Simulation summary

a-Hf₀.₉Al₀.₁O₁.₁₉N₀.₅₁ gate dielectric on monolayer MoS₂ / dielectric-dependent PBE0 (remark: a learned potential made the glass; this method failed its lab check) / computed insulator band gap 4.380 eV